Simulation summary

The initial uptake of MoOCl4 after the inhibitor butanal (100 Pa; a layer with a one-molecule gap in each cell wherever it stays) on bare Mo(110) versus amorphous SiO2 with 4.1 OH per nm² (precursor at 10 Pa) was studied in transition-state theory on r2SCAN+rVV10 (no better than guessing on published processes) (remark: this method missed its lab check on sticking probabilities; first steps on ideal surfaces, not a film's selectivity; one patch of a glass that a learned potential made; the limits are for a further step that takes 1 s or no time; the slab has a lower form; this approach missed its lab check on selectivity; uptake on Mo(110) is rough), where its lower limit of log_10[R$_{uptake}$(Mo(110))/R$_{uptake}$(SiO$_{2}$)] at 550 °C equals 0.9 and its upper bound on log10 of the uptake-rate ratio, Mo(110) to SiO$_{2}$, at 550 °C equals 2.3.